{"formula": "In2Al6AsPSb6", "sg": "Cm", "xc": "DFT-HSE06", "lattice constant a [Å]": 14.97, "lattice constant b [Å]": 8.626, "lattice constant c [Å]": 8.668, "density [g/cm³]": 4.454, "mean distance to the nearest neighbour [Å]": 2.572, "β of the conventional cell [°]": 125.1}